Simulation summary

DFT (LDA) predicts that Hg-site Au (4-fold site) in Cs5 Hg19 in I4/m (1/19 substitution) has an electronic DOS in a window of about ±0.4 eV centered on the Fermi energy of 0.367 states/eV per atom.
DFT (r2SCAN) gives Ru-site In in CsCl-type RuSi (1/16 substitution) an electronic DOS in a window of about ±0.4 eV centered on the Fermi energy of 0.242 states/eV per atom.
DFT (LDA) gives Ga substituting for Ta in Ta2N in P-31m (16.7% Ga) an electronic DOS in a window of about ±0.4 eV centered on the Fermi energy of 0.354 states/eV per atom.
DFT (r2SCAN) predicts that a neutral Zn vacancy in Ir1 Ni1 Sr1 Zn1 in R3m (32 atoms/cell) has an electronic DOS in a window of about ±0.4 eV centered on the Fermi energy of 0.644 states/eV per atom.
M06-SX predicts that Au substituting for Cu (4-fold site) in Ca2MgCu3As4 in P-4m2 (1 in 12) has an electronic DOS in a window of about ±0.4 eV centered on the Fermi energy of 0.074 states/eV per atom.
DFT (r2SCAN) gives Cu-site Mn in Au1 Cu3 in P6₃/mmc (1/18 substitution) (remark: doubtful) an electronic DOS in a window of about ±0.4 eV centered on the Fermi energy of 0.327 states/eV per atom.
DFT (r2SCAN) gives Nb1 Ti5 in P2/m an electronic DOS in a window of about ±0.4 eV centered on the Fermi energy of 1.435 states/eV per atom, a shear modulus (VRH average) of 24.67 GPa, a polycrystalline Young's modulus (Hill) of 69.36 GPa, an isotropic Poisson ratio (VRH) of 0.406, a longitudinal sound velocity vl (polycrystalline) of 5.427 km s⁻¹ and a shear sound speed (polycrystalline) of 2.164 km s⁻¹.
hybrid DFT (HSE06) predicts that neutral antisite Zn on the La sublattice in Al3 Ga1 La2 Zn4 in P4̄m2 (30 atoms/cell) has an electronic DOS in a window of about ±0.4 eV centered on the Fermi energy of 0.266 states/eV per atom.
DFT (r2SCAN) gives SrPd4In6 in I-42m an electronic DOS in a window of about ±0.4 eV centered on the Fermi energy of 0.423 states/eV per atom.
DFT (PBEsol) gives Sc4BBrCl4 in C2/m an electronic DOS in a window of about ±0.4 eV centered on the Fermi energy of 0.385 states/eV per atom.
DFT (r2SCAN) gives neutral antisite Rh on the Au sublattice (5-fold site) in Au3 La2 Rh1 Zn4 in P4̄m2 (30 atoms/cell) an electronic DOS in a window of about ±0.4 eV centered on the Fermi energy of 0.565 states/eV per atom.
DFT (PBEsol) gives Au8 Ga2 Sb1 in C2/m (remark: doubtful: the k-mesh, or the interpolation on it, may be too coarse) an electronic DOS in a window of about ±0.4 eV centered on the Fermi energy of 0.311 states/eV per atom.